Computed values

Formula  Symmetry  Case  Method  Remark  Calculated bandgap [eV]
ZrAgZn₂  No. 225  -  DFT-HSE06  -  0.00
Cd₂Hg₃ZnS₆  No. 8  under 8 GPa  SOGGA11-X  -  3.34
Cd₂Zn₃Se₃Te₂  No. 160  under 1 GPa  GW (G0W0@r2SCAN)  -  1.02
CdGaAlSe₂TeS  No. 1  lattice parameters set to MgGaAlSe₂TeS values  GW (G0W0@r2SCAN)  -  2.74
SbS₂  No. 12  initial structure: C2  HSE06+D3(BJ)  -  1.70
Na2AlNiO4  P2/m  -  DFT-HSE06  not the ground state  1.37
Mg₂Ti₂Ir₂InAl  No. 115  (001)-plane biaxial strain: +0.5%  HSEsol  -  1.25
HfTiSnS6  R-3  +2.25% uniaxial strain along [11-20]  B1WC  -  1.13
Pb₄GeS₅  No. 79  -  DFT-HSE06  -  1.07
Pb₂CdSnSe₄  No. 156  lattice parameters set to Pb₂CdZnSe₄ values  DFT-r2SCAN  -  0.67
Y₂ScInN₄  No. 25  -  HSEsol  -  1.77
HfNi₅  No. 65  -  DFT-PBEsol  -  0.00